Calculated properties

At the GGA-PBEsol level, Sc$_3$URe$_8$ (P3m1, no. 156) shows a ρ of 15.06 g/cm3, an avg. NN distance r$_{NN}$ of 2.737 angstrom, an a of 5.243 angstrom, a c-axis length of 8.627 angstrom, an average U nearest-neighbor distance of 3.068 angstrom and an average Sc nearest-neighbor distance of 3.059 angstrom.